{"formula": "(001) facet of monoclinic-phase HfO2, fluorinated to 7.6 bridging F per nm²", "case": "surface Hf atom (bonded to 4 O and 2 F, and to O of the adsorbate; 1.1 Å below the adsorbate-free surface's top heavy atom) beside intact adsorbed N2O, θ = 0.95 nm⁻²", "xc": "r²SCAN on r²SCAN+rVV10 geometries", "remark": "one of several forms of this termination; the surface is metastable, as it has a lower form", "Bader atomic charge q(Hf) in the electronic ground state [e]": 2.65, "q_Bader(Hf) with the core hole (hole charge included) [e]": 2.83}